* Nb2Co3Ga (space group P63/mmc), (11-22) surface: r²SCAN work function 4.31 eV
* CoTi₅ (space group #63), (101) facet, no spin: r²SCAN work function 4.12 eV